First-principles data

Calculations on a dilute Zr impurity in B2 FeCo with r²SCAN (remark: it replaces Fe; with a chemical potential of -0.43 eV for the replaced atom) yield a solution enthalpy referenced to the pure solute element of 0.44 eV. Calculations on a dilute Sr impurity in V5SiC2 [I4/mcm, no. 140] with r²SCAN (remark: it replaces V; with a chemical potential of -0.33 eV for the replaced atom) yield a solution enthalpy referenced to the pure solute element of 6.44 eV. With r²SCAN, we obtain for a dilute Sn impurity in WC-type MoP (remark: it replaces P; with a chemical potential of -1.42 eV for the replaced atom) a solution enthalpy referenced to the pure solute element of 1.84 eV. Calculations on a dilute Si impurity in La5Ir2 [C2/c, no. 15] with r²SCAN (remark: it replaces Ir; with a chemical potential of -2.08 eV for the replaced atom) yield a solution enthalpy referenced to the pure solute element of -1.47 eV.